Simulation summary

With DFT (r2SCAN), we obtain for Al3Mo2 (C2/m, monoclinic) an avg. NN distance at the Mo site (9 neighbors) of 2.727 Å.